formula, case, functional, remark, result
"He–Be pair (neutral atoms, isolated)", "zero of energy at infinitely separated atoms, lowest electronic state obtained", scalar-relativistic ωB97M-V, not checked against measurements, interaction energy (0.6 Å apart) 24.88 eV; interaction energy (0.7 Å apart) 15.17 eV; interaction energy (0.8 Å apart) 9.623 eV; interaction energy (0.9 Å apart) 6.415 eV; interaction energy (1 Å apart) 4.528 eV; interaction energy (1.1 Å apart) 3.383 eV
"Be–Co pair (neutral atoms, isolated)", "zero of energy at infinitely separated atoms, lowest electronic state obtained", scalar-relativistic ωB97M-V, not checked against measurements, interaction energy (0.1 Å apart) 7791.2 eV; interaction energy (0.125 Å apart) 5448.6 eV; interaction energy (0.15 Å apart) 3989.4 eV; interaction energy (0.2 Å apart) 2304.5 eV; interaction energy (0.25 Å apart) 1417.6 eV; interaction energy (0.3 Å apart) 918.6 eV
"Zn–Sb pair (neutral atoms, isolated)", "zero of energy at infinitely separated atoms, lowest electronic state obtained", scalar-relativistic r2SCAN, not checked against measurements, interaction energy (0.7 Å apart) 716.7 eV; interaction energy (0.8 Å apart) 441.2 eV; interaction energy (0.9 Å apart) 273.2 eV; interaction energy (1 Å apart) 168.0 eV; interaction energy (1.1 Å apart) 104.6 eV; interaction energy (1.2 Å apart) 66.30 eV
"Y–Ag pair (neutral atoms, isolated)", "zero of energy at infinitely separated atoms, lowest electronic state obtained", scalar-relativistic MP2, not checked against measurements, interaction energy (0.8 Å apart) 547.0 eV; interaction energy (0.9 Å apart) 327.7 eV; interaction energy (1 Å apart) 201.0 eV; interaction energy (1.1 Å apart) 126.5 eV; interaction energy (1.2 Å apart) 81.03 eV; interaction energy (1.3 Å apart) 52.29 eV
an isolated pair of neutral F and Cs atoms, "lowest electronic state found, relative to the separate atoms", scalar-relativistic r2SCAN, not checked against measurements, interaction energy (0.5 Å apart) 958.0 eV; interaction energy (0.6 Å apart) 552.6 eV; interaction energy (0.7 Å apart) 341.0 eV; interaction energy (0.8 Å apart) 212.1 eV; interaction energy (0.9 Å apart) 128.7 eV; interaction energy (1 Å apart) 77.02 eV
an isolated pair of neutral Mg and S atoms, "lowest electronic state found, relative to the separate atoms", scalar-relativistic CCSD(T), not checked against measurements, interaction energy (0.4 Å apart) 935.9 eV; interaction energy (0.45 Å apart) 720.7 eV; interaction energy (0.5 Å apart) 539.6 eV; interaction energy (0.6 Å apart) 302.0 eV; interaction energy (0.7 Å apart) 178.3 eV; interaction energy (0.8 Å apart) 111.3 eV
"Zn–Re pair (neutral atoms, isolated)", "zero of energy at infinitely separated atoms, lowest electronic state obtained", scalar-relativistic LDA, "not checked against measurements; lacks spin-orbit coupling, which matters here", interaction energy (1.6 Å apart) 10.43 eV; interaction energy (1.8 Å apart) 3.918 eV; interaction energy (2 Å apart) 1.336 eV; interaction energy (2.2 Å apart) 0.135 eV; interaction energy (2.4 Å apart) -0.376 eV; interaction energy (2.6 Å apart) -0.516 eV
"As–Hf pair (neutral atoms, isolated)", "zero of energy at infinitely separated atoms, lowest electronic state obtained", scalar-relativistic Hartree-Fock, not checked against measurements, interaction energy (0.35 Å apart) 8228.1 eV; interaction energy (0.4 Å apart) 5566.1 eV; interaction energy (0.45 Å apart) 3905.2 eV; interaction energy (0.5 Å apart) 2811.0 eV; interaction energy (0.6 Å apart) 1497.1 eV; interaction energy (0.7 Å apart) 822.0 eV
an isolated pair of neutral Cs and Ta atoms, "lowest electronic state found, relative to the separate atoms", scalar-relativistic LDA, "not checked against measurements; lacks spin-orbit coupling, which matters here", interaction energy (2 Å apart) 4.286 eV; interaction energy (2.2 Å apart) 1.218 eV; interaction energy (2.4 Å apart) -0.172 eV; interaction energy (2.6 Å apart) -0.925 eV; interaction energy (2.8 Å apart) -1.297 eV
"Ne–Fe pair (neutral atoms, isolated)", "zero of energy at infinitely separated atoms, lowest electronic state obtained", scalar-relativistic Hartree-Fock, not checked against measurements, interaction energy (0.45 Å apart) 721.5 eV; interaction energy (0.5 Å apart) 516.5 eV; interaction energy (0.6 Å apart) 285.9 eV; interaction energy (0.7 Å apart) 174.3 eV; interaction energy (0.8 Å apart) 113.0 eV; interaction energy (0.9 Å apart) 74.42 eV
"Nb–Cs pair (neutral atoms, isolated)", "zero of energy at infinitely separated atoms, lowest electronic state obtained", scalar-relativistic ωB97M-V, not checked against measurements, interaction energy (1.4 Å apart) 59.79 eV; interaction energy (1.5 Å apart) 40.32 eV; interaction energy (1.6 Å apart) 27.16 eV; interaction energy (1.8 Å apart) 12.02 eV; interaction energy (2 Å apart) 4.943 eV; interaction energy (2.2 Å apart) 1.757 eV
"H–Mo pair (neutral atoms, isolated)", "zero of energy at infinitely separated atoms, lowest electronic state obtained", scalar-relativistic Hartree-Fock, not checked against measurements, interaction energy (0.25 Å apart) 559.2 eV; interaction energy (0.3 Å apart) 388.6 eV; interaction energy (0.35 Å apart) 280.3 eV; interaction energy (0.4 Å apart) 205.6 eV; interaction energy (0.45 Å apart) 152.2 eV; interaction energy (0.5 Å apart) 113.5 eV
an isolated pair of neutral Y and Tc atoms, "lowest electronic state found, relative to the separate atoms", scalar-relativistic MP2, "not checked against measurements; less sure, as one determinant describes the pair poorly; far from CCSD(T), as second order isn't enough", interaction energy (1.8 Å apart) -3.186 eV
an isolated pair of neutral Ar and Ba atoms, "lowest electronic state found, relative to the separate atoms", scalar-relativistic LDA, not checked against measurements, interaction energy (0.6 Å apart) 988.1 eV; interaction energy (0.7 Å apart) 599.4 eV; interaction energy (0.8 Å apart) 389.8 eV; interaction energy (0.9 Å apart) 264.4 eV; interaction energy (1 Å apart) 184.0 eV; interaction energy (1.1 Å apart) 128.4 eV
pair of neutral Nb atoms in vacuum, "zero of energy at infinitely separated atoms, lowest electronic state obtained", scalar-relativistic LDA, not checked against measurements, interaction energy (0.7 Å apart) 814.6 eV; interaction energy (0.8 Å apart) 496.5 eV; interaction energy (0.9 Å apart) 298.9 eV; interaction energy (1 Å apart) 177.9 eV; interaction energy (1.1 Å apart) 105.1 eV; interaction energy (1.2 Å apart) 60.84 eV
an isolated pair of neutral Cr and Br atoms, "lowest electronic state found, relative to the separate atoms", scalar-relativistic r2SCAN, not checked against measurements, interaction energy (2 Å apart) -2.493 eV
"O–Sr pair (neutral atoms, isolated)", "zero of energy at infinitely separated atoms, lowest electronic state obtained", scalar-relativistic MP2, not checked against measurements, interaction energy (0.15 Å apart) 10077.1 eV; interaction energy (0.2 Å apart) 5885.1 eV; interaction energy (0.25 Å apart) 3779.3 eV; interaction energy (0.3 Å apart) 2495.5 eV; interaction energy (0.35 Å apart) 1700.9 eV; interaction energy (0.4 Å apart) 1196.9 eV
an isolated pair of neutral Co and Zn atoms, "lowest electronic state found, relative to the separate atoms", scalar-relativistic Hartree-Fock, not checked against measurements, interaction energy (2 Å apart) 3.001 eV; interaction energy (2.2 Å apart) 1.738 eV
"Li–Al pair (neutral atoms, isolated)", "zero of energy at infinitely separated atoms, lowest electronic state obtained", scalar-relativistic CCSD(T), not checked against measurements, interaction energy (1.2 Å apart) 8.532 eV; interaction energy (1.3 Å apart) 6.346 eV; interaction energy (1.4 Å apart) 4.685 eV; interaction energy (1.5 Å apart) 3.396 eV; interaction energy (1.6 Å apart) 2.395 eV; interaction energy (1.8 Å apart) 1.057 eV
"Al–Cl pair (neutral atoms, isolated)", "zero of energy at infinitely separated atoms, lowest electronic state obtained", scalar-relativistic Hartree-Fock, not checked against measurements, interaction energy (1.5 Å apart) 4.143 eV; interaction energy (1.6 Å apart) 0.774 eV; interaction energy (1.8 Å apart) -2.680 eV
"Zn–Ga pair (neutral atoms, isolated)", "zero of energy at infinitely separated atoms, lowest electronic state obtained", scalar-relativistic MP2, not checked against measurements, interaction energy (1.4 Å apart) 16.17 eV; interaction energy (1.5 Å apart) 10.73 eV; interaction energy (1.6 Å apart) 6.918 eV; interaction energy (1.8 Å apart) 2.745 eV; interaction energy (2 Å apart) 0.891 eV; interaction energy (2.2 Å apart) 0.101 eV
"B–Cr pair (neutral atoms, isolated)", "zero of energy at infinitely separated atoms, lowest electronic state obtained", scalar-relativistic PBE0, not checked against measurements, interaction energy (1.4 Å apart) 1.430 eV; interaction energy (1.5 Å apart) 0.409 eV; interaction energy (1.6 Å apart) -0.194 eV
an isolated pair of neutral Mo and Os atoms, "lowest electronic state found, relative to the separate atoms", scalar-relativistic PBE0, "not checked against measurements; lacks spin-orbit coupling, which matters here", interaction energy (1.8 Å apart) -1.348 eV; interaction energy (2 Å apart) -2.675 eV
"Ni–Kr pair (neutral atoms, isolated)", "zero of energy at infinitely separated atoms, lowest electronic state obtained", scalar-relativistic CCSD(T), not checked against measurements, interaction energy (1.4 Å apart) 16.27 eV; interaction energy (1.5 Å apart) 10.14 eV; interaction energy (1.6 Å apart) 6.255 eV; interaction energy (1.8 Å apart) 2.524 eV; interaction energy (2.2 Å apart) 0.581 eV; interaction energy (2.4 Å apart) 0.315 eV
an isolated pair of neutral Li and O atoms, "lowest electronic state found, relative to the separate atoms", scalar-relativistic ωB97M-V, not checked against measurements, interaction energy (0.6 Å apart) 40.17 eV; interaction energy (0.7 Å apart) 26.38 eV; interaction energy (0.8 Å apart) 16.51 eV; interaction energy (0.9 Å apart) 8.961 eV; interaction energy (1 Å apart) 3.883 eV; interaction energy (1.1 Å apart) 0.652 eV
"Na–Cr pair (neutral atoms, isolated)", "zero of energy at infinitely separated atoms, lowest electronic state obtained", scalar-relativistic PBE0, not checked against measurements, interaction energy (1.6 Å apart) 5.101 eV; interaction energy (1.8 Å apart) 2.423 eV; interaction energy (2 Å apart) 1.008 eV; interaction energy (2.2 Å apart) 0.204 eV; interaction energy (2.4 Å apart) -0.252 eV; interaction energy (2.6 Å apart) -0.491 eV
"Li–Xe pair (neutral atoms, isolated)", "zero of energy at infinitely separated atoms, lowest electronic state obtained", scalar-relativistic r2SCAN, not checked against measurements, interaction energy (0.35 Å apart) 950.7 eV; interaction energy (0.4 Å apart) 689.9 eV; interaction energy (0.45 Å apart) 517.6 eV; interaction energy (0.5 Å apart) 396.7 eV; interaction energy (0.6 Å apart) 240.7 eV; interaction energy (0.7 Å apart) 150.4 eV
"Y–Zr pair (neutral atoms, isolated)", "zero of energy at infinitely separated atoms, lowest electronic state obtained", scalar-relativistic ωB97M-V, not checked against measurements, interaction energy (2.2 Å apart) -0.691 eV; interaction energy (2.4 Å apart) -0.920 eV
an isolated pair of neutral S and La atoms, "lowest electronic state found, relative to the separate atoms", scalar-relativistic r2SCAN, not checked against measurements; r2SCAN's free La atom has a configuration that isn't the lowest in CCSD(T), interaction energy (1 Å apart) 159.7 eV; interaction energy (1.1 Å apart) 108.1 eV; interaction energy (1.2 Å apart) 71.61 eV; interaction energy (1.3 Å apart) 46.46 eV; interaction energy (1.4 Å apart) 29.58 eV; interaction energy (1.5 Å apart) 17.87 eV
"Ti–Rb pair (neutral atoms, isolated)", "zero of energy at infinitely separated atoms, lowest electronic state obtained", scalar-relativistic r2SCAN, not checked against measurements; r2SCAN's free Ti atom has a configuration that isn't the lowest in CCSD(T), interaction energy (1.6 Å apart) 12.85 eV; interaction energy (1.8 Å apart) 5.901 eV; interaction energy (2 Å apart) 2.692 eV; interaction energy (2.2 Å apart) 1.207 eV; interaction energy (2.4 Å apart) 0.454 eV; interaction energy (2.6 Å apart) 0.005 eV
an isolated pair of neutral O and As atoms, "lowest electronic state found, relative to the separate atoms", scalar-relativistic CCSD(T), not checked against measurements, interaction energy (0.45 Å apart) 733.5 eV; interaction energy (0.5 Å apart) 536.0 eV; interaction energy (0.6 Å apart) 304.8 eV; interaction energy (0.7 Å apart) 183.5 eV; interaction energy (0.8 Å apart) 110.5 eV; interaction energy (0.9 Å apart) 63.02 eV
"O–W pair (neutral atoms, isolated)", "zero of energy at infinitely separated atoms, lowest electronic state obtained", scalar-relativistic LDA, "not checked against measurements; lacks spin-orbit coupling, which matters here", interaction energy (0.8 Å apart) 141.6 eV; interaction energy (0.9 Å apart) 77.78 eV; interaction energy (1 Å apart) 41.36 eV; interaction energy (1.1 Å apart) 19.42 eV; interaction energy (1.2 Å apart) 6.199 eV; interaction energy (1.3 Å apart) -1.657 eV